Computed values

crystal  symmetry  system  theory  remark  result
gaseous TaEtCl3  -  name: trichloro(ethyl)tantalum  r2SCAN-D4//ωB97X-D3(BJ)  not checked against measurements  vertical IP 6.98 eV; adiabatic ionisation energy to the rearranged cation 6.54 eV; vertical electron affinity (VEA) 1.04 eV
HF on chlorinated r-TiO₂(110) with terminal and bridging Cl densities of 2.6 and 2.6 nm⁻²  -  molecular adsorbate, areal density 0.87 nm⁻²  RPA@PBEsol//r2SCAN+rVV10  not checked against measurements; depends on the slab's thickness  adsorption energy (negative if bound) -0.65 eV
SiO₂(101) surface (α-cristobalite) bearing 4.9 OH/nm² as single silanols  -  reaction O-H* + SiH2I2 → O-SiH2I* + HI (first ligand exchange), surface cell area 1.63 nm²  r2SCAN+rVV10  -  TS distance between the H and I atoms that become bonded 2.58 angstrom; TS distance between the Si and O atoms that become bonded 1.81 angstrom; R(O-H) in the transition-state geometry, bond broken 0.99 angstrom; R(Si-I) in the transition-state geometry, bond broken 2.94 angstrom; lower bound on ν_imag at the transition state 65 cm⁻¹
a 5-atom Nb cluster on Cu(111)  -  lowest form found, unreacted with the surface  r2SCAN+rVV10  this method missed its lab check  energy gain per atom on clustering of isolated adatoms (positive if clustering is favorable) 1.82 eV; energy required to detach a single atom from the cluster onto the bare surface as an isolated adatom 2.05 eV; energy per atom relative to the bulk metal 1.52 eV; E_b/n relative to isolated gas-phase atoms (positive = bound) 5.24 eV; dissociation energy into adsorbed 3-atom and 2-atom clusters 2.19 eV
otherwise H-covered Si(110)  -  band of the bend of SiH bonded to Ge (mixed with the bend of H bonded to two Si; one mode per cell) at the reacting site after the step SiH2Cl* → SiH* + HCl(g) (at two bonded surface atoms (Ge-SiH2Cl and Ge-H)), 1.3 nm² cell  r2SCAN+rVV10  the product may have lower forms  proportion of the band due to the named motion 67 %
amorphous In-Ga-Zn oxide (In:Ga:Zn = 3:1:2)  -  O atom (bonded to 4 In at 2.07 to 2.42 Å), defect-free, quenched sample 4  LAK on r2SCAN geometries  such values missed their lab check; a learned potential made the glass  electric quadrupole coupling constant C_Q of the O-17 nucleus -3.00 MHz
rutile magnesium fluoride  P4₂/mnm  Hf substituting for Mg  HSE06 hybrid DFT  -  zero-phonon energy for hole capture at a centre of charge +1 6.07 eV; relaxation energy for hole capture in charge state +1 1.62 eV; mean phonon energy E_ph for capture of a hole by the +1 charge state 63 meV; lower limit of the Huang-Rhys parameter for hole capture at q = +1 25.8; classical activation energy for non-radiative capture of a hole by the defect with charge +1 3.06 eV; emission peak energy for radiative hole capture in charge state +1 4.45 eV
Hf(NMe2)4 adsorbed on bare β-Mo2N(001)  -  molecular adsorbate, areal density 0.69 nm⁻²  rev-vdW-DF2  the surface is metastable, as it has a lower form  shortest bond length between an Hf atom of the adsorbate and an N atom of the surface 2.29 angstrom
pristine W(110)  -  surface W atom (bonded to 10 W, and to C of the adsorbate; level with the adsorbate-free surface's top heavy atom; one of 2 alike) beside reacted Mo(CO)6 (split into C5MoO5 (on W) and CO (on W)), adsorbate coverage of 0.88 per nm²  PBEsol ΔSCF on r2SCAN+rVV10 geometries  its lab check passed, but had no case like this; other products may be lower  W 4f7/2 core-electron binding energy (CEBE) from E_F on a scale anchored to one measured line 31.17 eV; W 4f7/2 CLS relative to the substrate component -0.23 eV
(100) surface of β-ZrF₄  -  ligand transfer F* + Hhfac → hfac* + HF, which hands hfac to a top Zr atom (originally bonded to 6 F), surface unit cell of 1.54 nm²  RPBE//r2SCAN+rVV10  r2SCAN+rVV10 missed its lab check on barriers  activation energy from the adsorbed state 0.62 eV; transition state energy with respect to the separated reactants 1.03 eV; E_TS − E_products(ads) 0.29 eV; maximum energy climb along the path through desorption, from any state to a later one 1.03 eV
N-doped Ru(101̄0) (one substitutional dopant, site 3.0 Å below the surface)  -  N moves off-site on relaxation  RPBE on rescaled rev-vdW-DF2 geometries  the same calculation in rev-vdW-DF2 missed its lab check on pure metals  substitutional impurity formation energy (μ_N set by gaseous NH₃ minus 3/2 H₂, μ_Ru by bulk solid Ru) 4.22 eV; segregation energy ΔE_seg referenced to a like site 4.6 Å beneath the surface (negative values favour this site) -0.09 eV
hydroxylated (1̄11)-oriented monoclinic HfO₂ surface with 2.3 × 10¹⁴ terminal and 2.3 × 10¹⁴ bridging OH per cm²  -  band of the bend of OH bonded to two Hf (the higher in wavenumber of 2 such; 2 modes per cell) at the reacting site before the step OH* + EtSH → SEt* + H2O, 1.3 nm² supercell  rev-vdW-DF2  such values missed their lab check in r2SCAN+rVV10  harmonic freq. (intensity-weighted avg.) 1075 cm⁻¹